Task: estimate the r2SCAN meta-GGA result for CdI2-type GeI₂ (P3̄m1).
Answer: m_e* 0.36 m0

Task: estimate the r2SCAN meta-GGA result for Cu₂CdSiSe₄ (Pmn2₁).
Answer: m_e* 0.13 m0

Task: estimate the r2SCAN meta-GGA result for LiNbO3-type ZnGeO₃ (R3c).
Answer: m_e* 0.26 m0

Q: What does r2SCAN meta-GGA give for CdAs₂O₆ (P3̄1m)?
A: The m_e* is 0.30 m0.

Task: estimate the r2SCAN+U result for LiCr₂SbO₆ (R3).
Answer: m_e* 1.82 m0

Task: estimate the r2SCAN+D4 result for NbTe₄I (C2/m).
Answer: m_e* 0.81 m0

Task: estimate the r2SCAN meta-GGA result for Ba₇HfSn₆O₂₁ (R3̄m).
Answer: m_e* 0.28 m0

Task: estimate the r2SCAN meta-GGA result for CdGeSiO₅ (C2/c).
Answer: m_e* 0.34 m0

Task: estimate the r2SCAN+rVV10 result for Cs₂O₂ (Immm).
Answer: m_e* 0.60 m0

Task: estimate the r2SCAN meta-GGA result for ThAgAsO (P4/nmm).
Answer: m_e* 0.23 m0

Q: What does r2SCAN meta-GGA give for SnMoO₄ (I4₁/a)?
A: The m_e* is 0.97 m0.

Q: What does r2SCAN meta-GGA give for B₄SeS₃ (P3m1)?
A: The m_e* is 0.46 m0.

Task: estimate the r2SCAN meta-GGA result for TlNbO₃ (Pm3̄m).
Answer: m_e* 0.48 m0

Q: What does r2SCAN meta-GGA give for PbB₄O₇ (Pmn2₁)?
A: The m_e* is 0.67 m0.

Task: estimate the r2SCAN+D4 result for LiIBr₂ (P4₂/m).
Answer: m_e* 0.81 m0

Q: What does r2SCAN meta-GGA give for LuSI (Pmmn)?
A: The m_e* is 0.68 m0.

Task: estimate the r2SCAN+D4 result for Ge₃Te₂Se (P3m1).
Answer: m_e* 0.21 m0

Task: estimate the r2SCAN meta-GGA result for Hg₂WO₄ (C2/c).
Answer: m_e* 0.61 m0

Q: What does r2SCAN+rVV10 give for CsHg₂AsI₂ (P4̄m2)?
A: The m_e* is 0.13 m0.

Q: What does r2SCAN meta-GGA give for anti-Ruddlesden-Popper Ba4Sb2O (I4/mmm)?
A: The m_e* is 0.26 m0.

Task: estimate the r2SCAN meta-GGA result for ScInS₂ (P6₃/mmc).
Answer: m_e* 0.54 m0

Task: estimate the r2SCAN+D4 result for MoAs₂Te₂ (P3m1).
Answer: m_e* 0.87 m0

Task: estimate the r2SCAN meta-GGA result for KFeSe2 (C2/m).
Answer: m_e* 4.86 m0

Q: What does r2SCAN meta-GGA give for SrLaAlSnO₆ (R3)?
A: The m_e* is 0.52 m0.